Within r2SCAN meta-GGA, diffusion of the pair of substitutional O and a vacancy on N sites along the Σ13 (510)[001] symmetric tilt grain boundary in rock-salt TiN (remark: not checked against measurements) is found to have a migration barrier along [001] of 2.19 eV, a migration barrier along [1-50] of 3.23 eV, a migration barrier along the easiest direction, referenced to bulk of -1.21 eV and a migration barrier in the easiest direction minus the bulk's, plus the segregation energy of -1.72 eV.
diffusion of N on interstitial sites along the (011) twin boundary in NiSi of MnP type was studied in DFT (PBEsol) (remark: not checked against measurements; some host atoms leave their sites in the lowest form), where its migration barrier along [100] equals 1.06 eV, its migration barrier along [01-1] equals 1.06 eV, its migration barrier along the easiest direction, referenced to bulk equals 0.33 eV and its migration barrier in the easiest direction minus the bulk's, plus the segregation energy equals -0.09 eV.
Within r2SCAN meta-GGA, vacancy-mediated Co diffusion in AlSc (Pm-3m) (substituting for Al, as a complex with a vacant Al site) (remark: not checked against measurements; the whole cell distorts, so it may depend on the cell's size; an upper bound; activation energies built on it missed their lab check) is found to have an Em (3D) of 2.79 eV and an energy of the highest solute–vacancy exchange transition state above the lowest-energy solute–vacancy pair of 2.37 eV.
Vacancy-mediated Y diffusion in trinickel silicide (Pm-3m) (substituting for Ni, as a complex with a vacant Ni site) was studied in PBEsol on r2SCAN geometries (remark: not checked against measurements; activation energies built on it missed their lab check), where its Em (3D) equals 2.04 eV and its energy of the highest solute–vacancy exchange transition state above the lowest-energy solute–vacancy pair equals 2.04 eV.
Migration of the Si interstitial in zirconium carbide (Fm-3m) was studied in optB86b-vdW on r2SCAN geometries (remark: not checked against measurements), where its Em (3D) equals 2.09 eV and its highest saddle-point energy along the Si diffusion path relative to bulk Si equals 7.09 eV.
Vacancy-mediated Y diffusion in tantalum hemicarbide (P-3m1) (substituting for Ta, as a complex with a vacant Ta site) was studied in optB86b-vdW on r2SCAN geometries (remark: not checked against measurements; activation energies built on it missed their lab check), where its in-plane migration barrier, (001) plane equals 4.03 eV, its upper limit on the migration energy for diffusion in all three dimensions equals 6.38 eV and its energy of the highest solute–vacancy exchange transition state above the lowest-energy solute–vacancy pair equals 3.06 eV.
diffusion of the pair of substitutional Zn and a vacancy on Si sites in bulk C54 TiSi2 was studied in RPBE (remark: not checked against measurements), where its migration energy barrier equals 0.86 eV.
Within RPBE on r2SCAN geometries, vacancy-mediated Mn diffusion in Nb4N3 (I4/mmm) (substituting for Nb, as a complex with a vacant Nb site) (remark: not checked against measurements; activation energies built on it missed their lab check) is found to have an in-plane migration barrier, (001) plane of 3.05 eV, an upper limit on the migration energy for diffusion in all three dimensions of 3.36 eV and an energy of the highest solute–vacancy exchange transition state above the lowest-energy solute–vacancy pair of 0.89 eV.